Au6Cu3Ga2 (P-1) was studied in TM (remark: doubtful: it includes the strain energy of another functional's geometry), where its enthalpy of formation equals -0.09 eV per atom. Within HISS, the (001) surface of PdAg2 (Pnma) (18.1 Å film) (remark: doubtful) is found to have a work function Φ of 4.46 eV. Within r2SCAN, Sc2PAs (R-3m) is found to have an electronic DOS in a window of about ±0.4 eV centered on the Fermi energy of 0.121 states/eV per atom. In experiments on Cd0.8Zn0.2Te (alloy, F-43m), the optical gap is 1.57 eV (300 K, transmission cut-on energy, optical transmission). a Cd4ZnTe5(100) slab (I-4) (5.1 Å slab) was studied in N12-SX, where its theoretical E_gap equals 2.37 eV. A Nb_Ti center in A15 Ti3Ir (Pm-3n) (1/24 substitution) was studied in HSE06 (remark: doubtful: the cells may differ in a second way, such as a distortion that only some of them made, so their differences needn't come from the stated change), where its electronic DOS in a window of about ±0.4 eV centered on the Fermi energy equals 0.770 states/eV per atom. Within optB86b-vdW, a neutral Al_Cu center in IrCuAl2 (Cmme) (32-atom supercell) is found to have an electronic DOS in a window of about ±0.4 eV centered on the Fermi energy of 0.239 states/eV per atom. Within PBEsol, a MnGe(10-10) slab (P6/mmm) (7.2 Å slab) is found to have a net magnetic moment μ of 0.97 μ_B/atom. Within HSE06, OsGe (P2_13) (remark: doubtful) is found to have a conduction-band effective mass of 2.15 m₀. The (001) surface of YWN2 (Pnma) (10.4 Å film) was studied in r2SCAN, where its surface energy γ equals 2.42 J m-2. Within PBEsol, MnCoGa (I4mm) is found to have a bulk modulus B_0 of 110 GPa. The (100) surface of BaZn2AsSb (P4/nmm) (7.3 Å film) was studied in optB88-vdW (remark: doubtful: it includes the strain energy of another functional's geometry), where its surface energy γ equals 0.56 J m-2. Within vdW-DF-cx, a MgSn4Te5(11-20) slab (R-3m) (8.8 Å slab) is found to have a CBM depth below vacuum of 3.79 eV.